Computed values

Task: estimate the RPBE result for diffusion of the interstitial B along the Σ5 (310)[001] symmetric tilt grain boundary in fluorite CoSi2 (remark: not checked against measurements; the defect's lowest form includes an antisite, and might come apart; some host atoms leave their sites in the lowest form).
Answer: defect segregation energy with respect to bulk CoSi2 (negative = bound) -1.03 eV